monoclinic O2Zr (space group P21/c, monoclinic), Ir_Zr defect, charge +2, spin 3/2, about C1 symmetry, nucleus: Zr with 7 O at 2.03 to 2.42 Å, 3.4 Å from the atom with the most spin; PBEsol on HSE06 geometries; site spin magnetisation (Voronoi-cell integration): 0.008 electrons
w-AlN, Mo_Al defect, charge -1, spin 2, about C1 symmetry, nucleus: N with 3 Al at 1.82 to 1.84 Å and 1 Mo at 2.18 Å, 2.18 Å from the atom with the most spin; r2SCAN on HSE06 geometries; site spin magnetisation (Voronoi-cell integration): 0.155 electrons
alpha-Al2O3 (space group R-3c), C on O's site next to Ga on Al's site, charge +1, spin 1/2, about C1 symmetry, nucleus: C with 1 O at 1.52 Å, 2 Al at 1.94 to 2.04 Å and 1 Ga at 2.01 Å, part of the defect and with the most spin; r2SCAN on HSE06 geometries (remark: this charge is never the stable one); site spin magnetisation (Voronoi-cell integration): 0.658 electrons
zircon (O4SiZr), Y_Zr defect, charge +1, spin 1, about C1 symmetry, nucleus: Y with 8 O at 2.20 to 2.61 Å, part of the defect, 2.61 Å from the atom with the most spin; DD-PBE0 on HSE06 geometries; site spin magnetisation (Voronoi-cell integration): 0.003 electrons
wurtzite GaN (space group P63mc, hexagonal), Ru_Ga defect, charge -1, spin 2, about Cs symmetry, nucleus: Ru with 4 N at 2.13 to 2.16 Å, part of the defect and with the most spin; PBEsol on HSE06 geometries (remark: the ground state is unsure); site spin magnetisation (Voronoi-cell integration): 2.767 electrons
monoclinic HfO2, In_Hf–Li_i center, charge -1, spin 1/2, about C1 symmetry, nucleus: Hf with 7 O at 2.04 to 2.24 Å, 3.6 Å from the atom with the most spin; HSE06 hybrid DFT (remark: this charge is never the stable one); site spin magnetisation (Voronoi-cell integration): 0.009 electrons; d-orbital spin population in the atom's PAW sphere: 0.009 electrons
4H-SiC (space group P63mc), Ta on Si's site, 4H polytype, charge -1, spin 1, on the quasi-cubic site of Si, about C3v symmetry, nucleus: Si with 4 C at 1.88 to 1.90 Å, 4.54 Å from the atom with the most spin, mean of 3 alike; DD-PBE0 on HSE06 geometries; site spin magnetisation (Voronoi-cell integration): 0.003 electrons
diamond-cubic Ge, Bi_Ge–C_Ge center, at the measured lattice, charge 0, spin 1/2, about C3v symmetry, nucleus: Ge with 4 Ge at 2.44 to 2.46 Å, 3.65 Å from the atom with the most spin, mean of 3 alike; HSE06 hybrid DFT; site spin magnetisation (Voronoi-cell integration): 0.013 electrons; atomic s spin population ρs (PAW sphere): 0.002 electrons; net p-electron spin within the atom's projector augmented-wave sphere: 0.004 electrons; d-orbital spin population in the atom's PAW sphere: 0.001 electrons
antiferrodistortive O3SrTi, vanadium-on-titanium substitution, charge -1, spin 1, about C1 symmetry, nucleus: Ti with 6 O at 1.85 to 2.04 Å, 3.87 Å from the atom with the most spin; PBEsol on HSE06 geometries (remark: some of the distortion may be the host's own); site spin magnetisation (Voronoi-cell integration): 0.071 electrons
rutile SnO2 (space group P42/mnm), Cr on Sn's site, charge +1, spin 1/2, about D2h symmetry, nucleus: Sn with 6 O at 2.05 to 2.14 Å, 3.72 Å from the atom with the most spin, mean of 4 alike; DD-PBE0 on HSE06 geometries (remark: the ground state is unsure); site spin magnetisation (Voronoi-cell integration): 0.002 electrons
α-quartz O2Si, S_O–H_i center, charge 0, spin 1/2, about C1 symmetry, nucleus: Si with 3 O at 1.60 to 1.61 Å and 1 S at 2.08 Å, 2.91 Å from the atom with the most spin; DD-PBE0 on HSE06 geometries (remark: this charge is never the stable one); site spin magnetisation (Voronoi-cell integration): 0.007 electrons
diamond cubic Si (space group Fd-3m), Sn on Si's site next to interstitial Cr, charge +1, spin 5/2, about C2v symmetry, nucleus: Si with 4 Si at 2.33 to 2.42 Å and 1 Cr at 2.48 Å, 2.48 Å from the atom with the most spin, mean of 2 alike; DD-PBE0 on HSE06 geometries; site spin magnetisation (Voronoi-cell integration): 0.110 electrons
hexagonal La2O3 (space group P-3m1, trigonal), Co_La defect, charge -2, spin 1, about C1 symmetry, nucleus: La with 7 O at 2.36 to 2.80 Å, 4.02 Å from the atom with the most spin, mean of 2 alike; HSE06 hybrid DFT; site spin magnetisation (Voronoi-cell integration): 0.002 electrons; d-orbital spin population in the atom's PAW sphere: 0.001 electrons
beta-Ga2O3 (space group C2/m, monoclinic), Fe_Ga–In_Ga center, charge +1, spin 2, on the Ga site with 6 O at a mean 2.00 Å and the Ga site with 6 O at a mean 2.00 Å, about C1 symmetry, nucleus: Fe with 6 O at 1.82 to 2.10 Å, part of the defect and with the most spin; HSE06 hybrid DFT (remark: the ground state is unsure); site spin magnetisation (Voronoi-cell integration): 3.647 electrons; atomic s spin population ρs (PAW sphere): 0.017 electrons; net p-electron spin within the atom's projector augmented-wave sphere: 0.026 electrons; d-orbital spin population in the atom's PAW sphere: 3.581 electrons
zinc-blende AsGa, Mg_Ga–H_i center, charge -1, spin 1/2, about Cs symmetry, nucleus: Ga with 4 As at 2.41 to 2.47 Å, 4.86 Å from the atom with the most spin; DD-PBE0 on HSE06 geometries (remark: this charge is never the stable one; not fully relaxed); site spin magnetisation (Voronoi-cell integration): 0.027 electrons
MgO (space group Fm-3m), B on Mg's site next to Sc on Mg's site, charge -1, spin 1/2, about Cs symmetry, nucleus: Sc with 6 O at 2.05 to 2.41 Å and 1 B at 2.38 Å, part of the defect, 2.38 Å from the atom with the most spin; DD-PBE0 on HSE06 geometries; site spin magnetisation (Voronoi-cell integration): 0.117 electrons